gaseous ZrCl3(Me-amd), Me-amd: N,N'-dimethylacetamidinato by PBE0-D3(BJ) => permanent dipole moment 7.00 D, E_HOMO -6.97 eV, computed H-L gap 5.08 eV, zero point energy 353.9 kJ mol⁻¹, standard molar entropy at 298 K 534 J/(mol K), harmonic wavenumber of the strongest infrared band 1593 cm^-1